LaMnCoGe2 in I-4m2 by PET-OMat-S (machine-learned potential) → volume per atom 18.0 Å³/atom
Co2Pt8ZnCd in I4/mmm by PBEsol → mixing energy relative to CoPt4Zn and CoPt4Cd in the P4/mmm structure 13.48 meV/atom, Poisson's ratio (Hill) 0.337, polycrystalline P-wave velocity 4.469 km s⁻¹, S-wave velocity of the polycrystalline material 2.216 km s⁻¹, Debye temperature Θ_D from the average sound velocity 304.2 K